calcium yttrium aluminate (space group C2/m) | r2SCAN | magnetic moment 0.00 μB per atom
K2NaScCl6 (space group Fm-3m) | r²SCAN+rVV10 | density 2.24 g/cm³ | energy above competing phases 31 meV/atom | cohesive energy 3.88 eV/atom
CaY2HfO6 (space group R3) | HSE06 | calculated least direct gap 6.47 eV | energy above competing phases 37 meV/atom
Na2NiS2 (space group Cmc21) | HSE06 | calculated band gap 2.40 eV
Au3In2Bi (space group P63mc) | r2SCAN | volume 23.6 Å³ per atom
Na2CoO3 (space group C2/m) | r2SCAN | largest atomic moment 0.78 μB | magnetisation 0.00 T | lead of parallel spins over the best other order -3 meV per magnetic atom
LaGa(BO3)2 (space group R-3c) | r2SCAN | volume 11.0 Å³ per atom
scheelite-type BaWO4 (space group I41/a) | r²SCAN+rVV10 | formation energy -2.90 eV per atom; vs expt.: formation enthalpy -407.7 kcal/mol (298 K)
Y2Pt3Al (space group Immm) | r2SCAN | density 11.20 g/cm³ | energy above competing phases 58 meV/atom | cohesive energy 6.06 eV/atom | states at Fermi level 0.39 per eV per atom
MgPtO3 (space group R-3) | r²SCAN+rVV10 | density 8.33 g/cm³ | energy above competing phases 9 meV/atom | cohesive energy 4.91 eV/atom
CsIn2NbSe6 (space group P1) | HSEsol | calculated band gap 2.09 eV
Cr3B4 (space group Immm) | PBE | magnetic moment 0.00 μB per atom
Li2AuAl (space group F-43m) | r2SCAN | magnetic moment 0.00 μB per atom
NiMnF6 (space group R-3) | HSE06 | calculated band gap 3.77 eV
GeSb2O6 (space group P312) | PBE | formation energy -1.36 eV per atom
cubic sodium tantalum oxide | PBE | magnetic moment 0.00 μB per atom
CrVO3(AsO4) (space group P1) | r2SCAN | magnetic moment 0.00 μB per atom
Ni2Ga3 (space group P-3m1) | PBE | magnetic moment 0.00 μB per atom
UTiC2 (space group Pnma) | r²SCAN+rVV10 | magnetic moment 0.00 μB per atom
SrNbB4 (space group P6/mmm), spin-paired calculation | r2SCAN | volume 11.2 Å³ per atom
MgRu2Ga (space group Fm-3m) | PBE | formation energy -0.05 eV per atom
CrReO4F2 (space group P1) | PET-OMat, Reuss's bound at 300 K (on a structure that the potential relaxed and DFT didn't) | Reuss bulk modulus at 300 K by a learned potential 39 GPa
K2Co(SeO3)2 (space group R-3m) | r²SCAN+U | volume 14.8 Å³ per atom
Tl2SnS3 (space group C2/m) | G0W0 with spin-orbit coupling | calculated band gap 1.63 eV; vs expt.: band gap 1.44 eV (monoclinic)
K2CrF5 (space group P4/mmm) | r²SCAN+U | largest atomic moment 2.38 μB | magnetisation 0.00 T | lead of parallel spins over the best other order -15 meV per magnetic atom
Y2CoN3 (space group Immm), double counting: following, kelvin: 600 | PBEsol+DMFT at 600 K, paramagnetic | paramagnet's gap by DMFT 0.0 eV | paramagnet's largest lasting local moment along one axis by DMFT 1.6 μB | largest instantaneous local moment along one axis by DMFT 2.00 μB
zinc carbodiimide (space group I-42d) | r²SCAN+rVV10 | bulk modulus 81 GPa
PmAu2Bi (space group Fm-3m) | r2SCAN | density 13.10 g/cm³ | energy above competing phases 79 meV/atom | states at Fermi level 0.36 per eV per atom
Li2MgTh2N4 (space group R-3m) | HSE06+D3 | calculated least direct gap 3.01 eV | density 7.87 g/cm³ | energy above competing phases 56 meV/atom
Cs2NaCrF5 (space group P4/mmm) | r2SCAN | calculated least direct gap 2.42 eV
FeB2O4 (space group R-3) | r²SCAN+U | magnetic moment 0.00 μB per atom
Pt8In2B (space group P4/mmm) | r2SCAN | volume 15.3 Å³ per atom